Computed values

Formula & Space group & Method & Result \\
\hline
Zr2Nb2Pd & I4/mmm & r²SCAN & magnitude of the Nb quadrupole coupling constant 51.1 MHz; highest Nb NQR frequency 8.51 MHz; zz component of the Pd electric-field-gradient tensor in its principal axis system -8.64 ×10²¹ V/m²; quadrupole asymmetry parameter for palladium 0.00; magnitude of the Pd quadrupole coupling constant 138 MHz; highest Pd NQR frequency 41.4 MHz \\
MnCo3Ga2 & Cmmm, orthorhombic & r²SCAN & magnitude of the Ga quadrupole coupling constant 4.18 MHz; highest Ga NQR frequency 2.10 MHz \\
VMoTe4 & Cm & r²SCAN+rVV10 & magnitude of the Mo quadrupole coupling constant 3.58 MHz; highest Mo NQR frequency 0.951 MHz \\
CsRbSiOSeS & C2/m, monoclinic & r²SCAN+rVV10 & magnitude of the O quadrupole coupling constant 4.07 MHz; highest O NQR frequency 1.11 MHz; zz component of the Se electric-field-gradient tensor in its principal axis system 25.8 ×10²¹ V/m²; quadrupole asymmetry parameter for selenium 0.28; zz component of the S electric-field-gradient tensor in its principal axis system 10.8 ×10²¹ V/m²; quadrupole asymmetry parameter for sulfur 0.16 \\
SrCaCuGeSi2 & Fmmm, orthorhombic & r²SCAN & magnitude of the Ca quadrupole coupling constant 0.150 MHz; highest Ca NQR frequency 0.029 MHz; zz component of the Cu electric-field-gradient tensor in its principal axis system 5.24 ×10²¹ V/m²; quadrupole asymmetry parameter for copper 0.21; magnitude of the Cu quadrupole coupling constant 27.9 MHz; highest Cu NQR frequency 14.0 MHz \\
NiGeS & Pca2_1, orthorhombic & r²SCAN & magnitude of the Ge quadrupole coupling constant 41.4 MHz; highest Ge NQR frequency 6.90 MHz; zz component of the S electric-field-gradient tensor in its principal axis system 2.00 ×10²¹ V/m²; quadrupole asymmetry parameter for sulfur 0.36; magnitude of the S quadrupole coupling constant 3.36 MHz; highest S NQR frequency 1.72 MHz \\
Zn6InGa2 & P4/mmm & r²SCAN & magnitude of the Ga quadrupole coupling constant 9.82 MHz; highest Ga NQR frequency 4.91 MHz \\
C14H14Cl2CuN2O2 & P-1, triclinic & r²SCAN+rVV10 & magnitude of the Cu quadrupole coupling constant 72.5 MHz; highest Cu NQR frequency 36.4 MHz; zz component of the O electric-field-gradient tensor in its principal axis system -17.0 ×10²¹ V/m²; quadrupole asymmetry parameter for oxygen 0.25; magnitude of the O quadrupole coupling constant 10.5 MHz; highest O NQR frequency 3.12 MHz \\
MoMnAlC & P-3m1, trigonal & r²SCAN & magnitude of the Mn quadrupole coupling constant 0.507 MHz; highest Mn NQR frequency 0.152 MHz; zz component of the Al electric-field-gradient tensor in its principal axis system -3.42 ×10²¹ V/m²; quadrupole asymmetry parameter for aluminum 0.00; magnitude of the Al quadrupole coupling constant 12.1 MHz; highest Al NQR frequency 3.63 MHz \\
Na3Mn2TiSe6 & C2/m, monoclinic & r²SCAN & magnitude of the Ti quadrupole coupling constant 5.57 MHz; highest Ti NQR frequency 1.19 MHz \\
Sc4RuSb & P21/m & r²SCAN & magnitude of the Sb quadrupole coupling constant 168 MHz; highest Sb NQR frequency 48.8 MHz \\
LaGe2 & Cmmm, orthorhombic & r²SCAN & magnitude of the Ge quadrupole coupling constant 44.6 MHz; highest Ge NQR frequency 6.94 MHz \\
Zr3Zn2In & P4/mmm, tetragonal & r²SCAN & magnitude of the In quadrupole coupling constant 206 MHz; highest In NQR frequency 34.4 MHz \\
Ca2Ni2GeSi & P4mm & r²SCAN & magnitude of the Ge quadrupole coupling constant 7.62 MHz; highest Ge NQR frequency 1.27 MHz; zz component of the Si electric-field-gradient tensor in its principal axis system 1.12 ×10²¹ V/m²; quadrupole asymmetry parameter for silicon 0.00 \\
HfTiAsP & P-6m2, hexagonal & r²SCAN & magnitude of the Ti quadrupole coupling constant 10.6 MHz; highest Ti NQR frequency 2.28 MHz; zz component of the P electric-field-gradient tensor in its principal axis system 0.97 ×10²¹ V/m²; quadrupole asymmetry parameter for phosphorus 0.00 \\
CoNi9Sb2 & P4/mmm, tetragonal & r²SCAN & magnitude of the Sb quadrupole coupling constant 29.6 MHz; highest Sb NQR frequency 8.89 MHz \\
CuF2·2H2O & C2/m, monoclinic & r²SCAN+U+rVV10 & magnitude of the O quadrupole coupling constant 9.71 MHz; highest O NQR frequency 2.81 MHz; zz component of the H electric-field-gradient tensor in its principal axis system 3.30 ×10²¹ V/m²; quadrupole asymmetry parameter for hydrogen 0.17; magnitude of the H quadrupole coupling constant 0.228 MHz; highest H NQR frequency 0.180 MHz \\
RbBa2ReN4 & P2_1, monoclinic & r²SCAN & magnitude of the Re quadrupole coupling constant 517 MHz; highest Re NQR frequency 152 MHz \\
NiNF & P-3m1, trigonal & r²SCAN+rVV10 & magnitude of the N quadrupole coupling constant 0.321 MHz; highest N NQR frequency 0.241 MHz; zz component of the F electric-field-gradient tensor in its principal axis system -2.67 ×10²¹ V/m²; quadrupole asymmetry parameter for fluorine 0.00 \\
MoPt2Cu & P4/mmm, tetragonal & r²SCAN & magnitude of the Cu quadrupole coupling constant 9.10 MHz; highest Cu NQR frequency 4.55 MHz \\
CaMgIn5 & P4/mmm, tetragonal & r²SCAN & magnitude of the Mg quadrupole coupling constant 0.969 MHz; highest Mg NQR frequency 0.291 MHz \\
NiZn2Al & P6_3/mmc, hexagonal & r²SCAN & magnitude of the Zn quadrupole coupling constant 7.83 MHz; highest Zn NQR frequency 2.35 MHz; zz component of the Al electric-field-gradient tensor in its principal axis system 5.10 ×10²¹ V/m²; quadrupole asymmetry parameter for aluminum 0.00; magnitude of the Al quadrupole coupling constant 18.1 MHz; highest Al NQR frequency 5.42 MHz \\
ScCoRh2C & P4/mmm, tetragonal & r²SCAN & magnitude of the Co quadrupole coupling constant 24.2 MHz; highest Co NQR frequency 5.18 MHz; zz component of the Rh electric-field-gradient tensor in its principal axis system 3.19 ×10²¹ V/m²; quadrupole asymmetry parameter for rhodium 0.59; zz component of the C electric-field-gradient tensor in its principal axis system -0.85 ×10²¹ V/m²; quadrupole asymmetry parameter for carbon 0.00 \\
C8H24N2O4S & P42/nmc & r²SCAN+rVV10 & magnitude of the N quadrupole coupling constant 0.136 MHz; highest N NQR frequency 0.132 MHz; zz component of the S electric-field-gradient tensor in its principal axis system -0.015 ×10²¹ V/m²; quadrupole asymmetry parameter for sulfur 0.00; magnitude of the S quadrupole coupling constant 0.025 MHz; highest S NQR frequency 0.013 MHz \\
Co5Zn2AlB2 & P4/mbm, tetragonal & r²SCAN & magnitude of the Al quadrupole coupling constant 0.303 MHz; highest Al NQR frequency 0.091 MHz; zz component of the B electric-field-gradient tensor in its principal axis system 0.42 ×10²¹ V/m²; quadrupole asymmetry parameter for boron 0.64; magnitude of the B quadrupole coupling constant 0.415 MHz; highest B NQR frequency 0.221 MHz \\
Bi4Mn6O19 & I23 & r²SCAN+U & magnitude of the Mn quadrupole coupling constant 11.2 MHz; highest Mn NQR frequency 3.26 MHz \\
K2Zn(H2P2O7)2·2H2O & P-1, triclinic & r²SCAN & magnitude of the Zn quadrupole coupling constant 1.92 MHz; highest Zn NQR frequency 0.532 MHz \\
RbK3Na2Br6 & C2/m, monoclinic & r²SCAN+rVV10 & magnitude of the Na quadrupole coupling constant 0.355 MHz; highest Na NQR frequency 0.183 MHz \\
CsKAu2Te2 & P-3m1, trigonal & r²SCAN+rVV10 & magnitude of the K quadrupole coupling constant 0.423 MHz; highest K NQR frequency 0.211 MHz; zz component of the Te electric-field-gradient tensor in its principal axis system -41.1 ×10²¹ V/m²; quadrupole asymmetry parameter for tellurium 0.00 \\
Nb3Mo3SnSi & R3, rhombohedral & r²SCAN & magnitude of the Mo quadrupole coupling constant 3.90 MHz; highest Mo NQR frequency 1.17 MHz; zz component of the Sn electric-field-gradient tensor in its principal axis system 0.14 ×10²¹ V/m²; quadrupole asymmetry parameter for tin 0.00; zz component of the Si electric-field-gradient tensor in its principal axis system 0.04 ×10²¹ V/m²; quadrupole asymmetry parameter for silicon 0.00 \\
MgGaAl2 & P4/mmm, tetragonal & r²SCAN & magnitude of the Ga quadrupole coupling constant 6.69 MHz; highest Ga NQR frequency 3.34 MHz; zz component of the Al electric-field-gradient tensor in its principal axis system -0.79 ×10²¹ V/m²; quadrupole asymmetry parameter for aluminum 0.10; magnitude of the Al quadrupole coupling constant 2.80 MHz; highest Al NQR frequency 0.839 MHz \\
CaIrInSn & Cmc2_1, orthorhombic & r²SCAN & magnitude of the In quadrupole coupling constant 208 MHz; highest In NQR frequency 34.7 MHz; zz component of the Sn electric-field-gradient tensor in its principal axis system 14.6 ×10²¹ V/m²; quadrupole asymmetry parameter for tin 0.09 \\